First-principles data

Formula & Case & Functional & Remark & Mean F-In ICOHP (added F bonded to 1 Ga, 1 In and 1 Zn, with at least one of those over 0.6 Å above it) [eV] & Mean F-In bond order ICOBI (added F bonded to 1 Ga, 1 In and 1 Zn, with at least one of those over 0.6 Å above it) & Mean F-Zn ICOHP (added F bonded to 1 Ga, 1 In and 1 Zn, with at least one of those over 0.6 Å above it) [eV] & Mean F-Zn bond order ICOBI (added F bonded to 1 Ga, 1 In and 1 Zn, with at least one of those over 0.6 Å above it) & Mean F-Ga ICOHP (added F bonded to 1 Ga, 1 In and 1 Zn, with at least one of those over 0.6 Å above it) [eV] & Mean F-Ga bond order ICOBI (added F bonded to 1 Ga, 1 In and 1 Zn, with at least one of those over 0.6 Å above it) \\
\hline
InGaZnO$_{4}$ (amorphous, initially bare) after 2-for-1 substitution of F for O at 0.9 O sites per square nanometer & 1.16 nm² cell & r2SCAN+rVV10 & from a provisional projection; one patch of a glass that a learned potential made & -3.06 & 0.29 & -0.85 & 0.09 & -2.16 & 0.21 \\